Simulation summary

crystal; space group; theory; enthalpy of formation [eV/atom]
CTc3Th; Pm-3m; r2SCAN+rVV10; -0.07
Al6GeSc3Zn2; Pmmm; DFT (PBEsol); -0.46
Bi2Ca3La3Te4; P-3m1; rev-vdW-DF2; -1.48
BaSrZr2SeS5; Pmc21; HSE06 hybrid DFT; -1.97
Mg4N6O6Si6Te; P-43m; r2SCAN meta-GGA; -1.99
Ni4O8Zn; P63mc; r2SCAN+U; -0.96
IrO16V7; Cmmm; r2SCAN+U; -2.27
ordered Cd0.5Zn0.5O; P-4m2; HSE06 hybrid DFT; -1.24